Compound	Space group	System	Method	Remark	Result	measured
ordered Hf0.5Zr0.5GeO4	I-4, No. 82	neutral H in an interstitial position, 24-atom supercell, elemental reference states	DFT (PBEsol)	-	E_form 2.43 eV	-
rutile SnO2	P42/mnm	-	PBE+D3(BJ)	-	formation energy per atom -1.55 eV atom⁻¹	formation enthalpy -577.6 kJ/mol (298 K)
rock-salt zirconium nitride	-	substitutional C impurity at the N site, 1 of 16 replaced	DFT-LDA	doubtful: it includes the strain energy of another functional's geometry	energy of substitution 2.33 eV	-
Ga2AlB2P5(11-20) surface	R3m, No. 160	7.2 Å thin film	DFT (PBE)	-	CBM depth below vacuum 4.38 eV	-
Sr4Sn2BiSbP4	Fmm2, No. 42	substitutional Ba impurity at the Sr site (next to 5 P and 1 Sn), 1 of 8 replaced	PET-OMat-S (machine-learned potential)	-	energy of substitution 0.06 eV	-
LuAu2In	Fm-3m	Pb substituting for In, 1 in 8	DFT (PBE)	-	energy of substitution 0.58 eV	-
hcp Ni	P63/mmc	(0001) surface, 11.9 Å film	WC	-	density of states within about 0.2 eV of the Fermi energy 1.907 states/eV per atom; spin polarisation in the vicinity of the Fermi level -82.04 %; largest atomic spin magnetic moment 0.698 μB	-
In3Ga3Sb5As	Cm	-	r2SCAN meta-GGA	-	highest Γ-point phonon frequency of the simulation cell 226.2 cm-1; energy of mixing ΔE_mix (reference states: InGaSb2 and InGaAs2, both in space group R3m) -4.492 meV per atom	-